DFT results

Formula, Space group, System, Theory, Remark, Result
trigonal Nb6InS8, P3, -, r²SCAN, -, bulk modulus B 99 GPa
(11-20)-oriented trigonal GaAlPAs surface, P3m1, 3.9 Å slab, GW (G₀W₀@r2SCAN), -, "theoretical direct gap E_g,dir 3.760 eV"
tetragonal ZrTi4, I4/m, -, PET-MAD-S 1.6 (machine-learned potential), -, polycrystalline shear modulus in the Voigt-Reuss-Hill approximation 16.03 GPa; Young's modulus E in the Hill approximation 45.00 GPa; second-order elastic constant C11 110.0 GPa; second-order elastic constant C12 74.32 GPa; second-order elastic constant C13 78.17 GPa; second-order elastic constant C33 74.11 GPa
tetragonal Pd15AuIn4, P4/mmm, "neutral indium-on-palladium antisite defect (site 1 of 6), calculated in a cell of 40 atoms", r2SCAN+SOC, doubtful, density of states N(E) averaged over approximately E_F ± 0.4 eV 0.654 states/eV per atom
(100)-oriented tetragonal V3Mo4 surface, I4/mmm, 6.1 Å slab, GGA-PBEsol, -, γ_surf 3.5 J m-2
LaAl2Sn2, Fmmm, -, WC, -, average volume per atom 24 A^3/atom
rhombohedral lanthanum aluminate, R-3c, "niobium on the lanthanum site, 1 of 8 replaced", GGA-PBEsol, -, substitution energy E_sub 6.6 eV
gamma-nickel orthosilicate, -, "sodium on the nickel site, 1 of 16 replaced", BEEF-vdW, -, theoretical width of the largest electronic gap close to E_F 0.915 eV; theoretical gap between the highest occupied and lowest unoccupied levels 0.000 eV
Mg8Au3Sn2, Cmmm, "(010) surface, 6.8 Å film", optB88-vdW, -, vacuum work function 4.4 eV
(100)-oriented tetragonal PuOs2Si2 surface, I4/mmm, 8.2 Å slab, LDA, -, vacuum work function 4.6 eV
monoclinic K3NaAu2Bi2, Pm, -, r²SCAN, -, theoretical width of the largest electronic gap close to E_F 0.866 eV; theoretical gap between the highest occupied and lowest unoccupied levels 0.866 eV
HfPdAgIn, F-43m, -, MGGAC, -, theoretical E_gap 0.0 eV
TiMo2S3Se3, Cm, "sheet, 2 layers", rMS-RPBEl, doubtful, electron affinity χ 5.4 eV
(10-11)-oriented trigonal Ba3Sr2In4 surface, P-3m1, 18.4 Å slab, GGA-PBEsol, -, density of states N(E) averaged over approximately E_F ± 0.2 eV 0.758 states/eV per atom
hexagonal BaCu2Al3, P6/mmm, "nickel on the copper site, 1 of 12 replaced", r²SCAN, -, density of states N(E) averaged over approximately E_F ± 0.4 eV 0.373 states/eV per atom
tetragonal dititanium carbide (Ti2C), I4_1/amd, "ruthenium on the titanium site, 1 of 16 replaced", HSE06, -, density of states N(E) averaged over approximately E_F ± 0.4 eV 0.473 states/eV per atom